First-principles data

When K$_{2}$YBiTe$_{4}$ [P2/m, No. 10] is calculated with PET-OMat-S (machine-learned potential), the formation enthalpy is -1.02 eV/atom.